DFT results

Calculations on BaZnS2 (P3m1) with r2SCAN+rVV10 yield an average volume per atom of 26.4 Å³/atom.